With r²SCAN, we obtain for Cu<sub>2</sub>CoGa in No. 123 a net magnetic moment μ of 0.43 μ_B/atom.

Calculations on SrGa<sub>2</sub>O<sub>4</sub> (strontium gallate) in No. 14 with r²SCAN yield a bulk-to-shear modulus ratio of 2.20, a speed of sound (longitudinal) of 5.26 km/s, a transverse sound velocity of 2.80 km/s, an average speed of sound of 3.13 km/s, a Debye temperature T<sub>D</sub> of 384 K and a lower limit of lattice thermal conductivity of 1.0 W/m-K.

With r2SCAN+rVV10 shifted to the HSE06 gap, we obtain for Sn<sub>2</sub>Sb<sub>2</sub>Se<sub>5</sub> in No. 164 a n<sub>∞</sub> of 5.50, an ε<sub>∞</sub> of 30.2, a refractive index at 589 nm of 5.22, a double refraction at long wavelengths of 0.232, an optical anisotropy Δn (589 nm) of 1.702 and a direct absorption onset at α = 1 μm⁻¹ of 0.60 eV.

Calculations on Sr<sub>8</sub>ZnSn<sub>2</sub> in No. 12 with r²SCAN yield a N(E<sub>F</sub>) with SOC of 0.37 per eV per atom.

With HSE06, we obtain for Ni<sub>14</sub>GaSb in No. 123 a theoretical bandgap energy of 0.00 eV.

With r²SCAN, we obtain for Sr<sub>3</sub>GaAlGe<sub>2</sub> in No. 44 a resistivity × MFP, worst axis of 368 ×10⁻¹⁶ Ω m².

Calculations on WRhPd in No. 63 with r²SCAN yield a tungsten electric field gradient (V<sub>zz</sub>) of 4.46 ×10²¹ V/m², an EFG asymmetry parameter η at the W site of 0.08, a rhodium electric field gradient (V<sub>zz</sub>) of 4.44 ×10²¹ V/m², an EFG asymmetry parameter η at the Rh site of 0.87, a palladium electric field gradient (V<sub>zz</sub>) of -4.25 ×10²¹ V/m² and an EFG asymmetry parameter η at the Pd site of 0.56.

Calculations on MoSi2-type Zr<sub>2</sub>Cu with r²SCAN yield a volume-normalized absorption cross section of a small nanosphere in water (400–700 nm) of 14 μm²/μm³ and a volume-normalized absorption cross section of a small nanosphere in water (700–1350 nm) of 4.5 μm²/μm³.

With r²SCAN, we obtain for the 119Sn Mössbauer spectrum of La2Rh4Ga3Sn in P-4m2 an isomer shift at Sn nuclei (CaSnO<sub>3</sub> or SnO<sub>2</sub> standard) of 1.71 mm/s, a tin quadrupole splitting Δ of 0.58 mm/s, a tin electric field gradient (V<sub>zz</sub>) of -7.00 ×10²¹ V/m² and an EFG asymmetry parameter η at the Sn site of 0.00.

With r²SCAN, we obtain for Pd<sub>5</sub>SbP in No. 123 a L* (CIELAB colour) of 78, a colour parameter a* of -1, a CIELAB b* of 2 and a C* value in CIELAB color space of 3.

Calculations on MnCoGa<sub>2</sub> in No. 123 with r²SCAN yield an avg. Bader charge (Mn) of 0.30 e, an avg. Bader charge (Co) of -0.35 e and an avg. Bader charge (Ga) of 0.02 e.

Calculations on TlAlTiO4 in Imm2 with r2SCAN + SOC yield a magnitude of the valence-band spin splitting of 0.00 meV and a spin splitting Δ<sub>CB</sub> of 0.00 meV.

Calculations on Rb<sub>3</sub>GeF<sub>7</sub> in No. 166 with r2SCAN + SOC yield a magnitude of the valence-band spin splitting of 0.00 meV, a spin-splitting coefficient α<sub>VB</sub> of 0.00 eV Å, a spin splitting Δ<sub>CB</sub> of 0.00 meV and a SOC-induced spin-splitting parameter α (conduction band) of 0.00 eV Å.

With r²SCAN, we obtain for Pd<sub>8</sub>GaSb<sub>2</sub> in No. 71 a magnitude of C<sub>Q</sub>(Sb) of 44.4 MHz and a highest Sb NQR frequency of 12.6 MHz.

With r2SCAN+U+rVV10, we obtain for Cs<sub>2</sub>CaNiCl<sub>6</sub> in No. 166 a net magnetic moment μ of 0.00 μ_B/atom.

With r²SCAN, we obtain for GdTl in No. 123 a volume per atom of 27.4 A^3/atom.

With HSE06, we obtain for NiIn<sub>6</sub>Bi<sub>2</sub> in No. 189 a theoretical band gap in the presence of spin-orbit coupling of 0.00 eV.

Calculations on CeMgPN in No. 166 with r²SCAN yield an electron band mass of 14.00 m_e.

Calculations on Ba<sub>4</sub>SbAsO in No. 107 with r2SCAN+rVV10 yield a per-atom electron population of the occupied As(4s) states of 1.8, an As 4s-band center vs. VBM (occupied states) of -8.93 eV, a per-atom electron population of the occupied As(4p) states of 4.8, an As 4p-band center vs. VBM (occupied states) of -0.94 eV, a per-atom electron population of the occupied O(2p) states of 5.3 and an O 2p-band center vs. VBM (occupied states) of -2.92 eV.

Calculations on Hf<sub>3</sub>Zr<sub>2</sub>In in No. 65 with r²SCAN yield a 450 nm reflectance of 53 %, a 550 nm reflectance of 53 %, a 633 nm reflectance of 57 % and a 650 nm reflectance of 59 %.

Calculations on LiSr3IrO6 in C2/c with r²SCAN yield a lithium electric field gradient (V<sub>zz</sub>) of -0.10 ×10²¹ V/m², an EFG asymmetry parameter η at the Li site of 0.89, a magnitude of C<sub>Q</sub>(Li) of 0.097 MHz and a highest Li NQR frequency of 0.054 MHz.

Calculations on Eu(ClO4)3 in P63/m with r²SCAN yield a depth of the opposite-spin VBM below the overall VBM of 0.06 eV and an opposite-spin CBM relative to the overall CBM of 4.16 eV.

With r²SCAN, we obtain for Ta5CrMn4 in P4/mmm an interband contribution to ε<sub>2</sub> at 3 eV of 29 and an interband contribution to ε<sub>2</sub> at 5 eV of 15.

Calculations on Na<sub>3</sub>YbSi<sub>2</sub>O<sub>7</sub> in No. 176 with r²SCAN yield a theoretical bandgap energy of 0.85 eV.